Co1 Ge1 Sc1(10-10) slab [P-62m, #189], t_film = 5.5 Å by DFT-HSE06 (remark: doubtful: it includes the strain energy of another functional's geometry) -> specific surface energy 1.4 J/m²
Cu1 Ga1 Pd2 Sc4 [R-3m, #166], Ge substituting for Ga (Ge_Ga), 1 of 4 replaced by DFT-HSE06 -> mean density of states in a window of roughly ±0.4 eV centred on EF 0.493 states/eV per atom
Ti2Mo2Ru [I4/mmm], Zr substituting for Ti, 1 in 10 by TM (remark: doubtful: it includes the strain energy of another functional's geometry) -> ΔE_sub 0.5 eV
Se8 Sn1 V2 Zr1 [C2, #5] by r2SCAN+D3(BJ) -> mean interlayer spacing ⟨d⟩ 6.052 Å
As1 Cl1 Te1 [P6_3mc, #186], 2D slab, 1 monolayer by HSE06+D3(BJ) (remark: doubtful: it includes the strain energy of another functional's geometry) -> E_f -0.2 eV atom⁻¹
TaNb2VC2 [P3m1] by MACE-MPA-0 (machine-learned potential) -> elastic stiffness coefficient c44 68.32 GPa, ν_VRH 0.330, longitudinal wave velocity of the polycrystalline aggregate 6.351 km/s, S-wave velocity of the polycrystalline material 3.201 km/s, Debye temperature ΘD from the average sound velocity 451.2 K
pyrochlore-type In2Si2O7, Fe substituting for In (Fe_In), 1 of 8 replaced by DFT-PBEsol -> ΔE_sub 1.4 eV
Sn5Ge7 [P3m1], Bi substituting for Ge (site 1 of 7), 1 in 21 by PET-OMAD-S (machine-learned potential) -> ΔE_sub 0.4 eV